Calculated properties

formula, space group, system, method, result
CuMnBr3, "P21/m, no. 11", -, r²SCAN+U+rVV10, magnetic moment 0.0 μB/atom
La2Zn17, R-3m, "(11-20) surface, ending in half a plane of Zn over Zn", r2SCAN, work function 4.3 eV